[DFT (r2SCAN)] amorphous InGaZnO4 of low density (5.24 g/cm³), O atom (bonded to 2 In and 1 Ga; 3.54 Å from the defect) at an O vacancy holding two H (charge +2; as one H on metal and a hydroxyl; the missing O was bonded to 2 Ga and 2 Zn; nearest metals Ga at 1.8 Å, Ga at 1.9 Å, Zn at 2.6 Å, Zn at 3.4 Å and Zn at 3.6 Å) (remark: such values missed their lab check; a learned potential made the glass; includes a lasting rearrangement of the glass): oxygen-17 quadrupolar coupling C_Q = 5.67 MHz, asymmetry parameter of the nuclear quadrupole interaction = 0.28